DFT results

Hf3PN (space group Cmcm) by r²SCAN => Debye temperature Θ_D from the average sound velocity 409.5 K
Ti2CoSb (space group P21/m), on the lattice of Zr2CoSb by GGA-PBEsol => Debye temperature Θ_D from the average sound velocity 297.3 K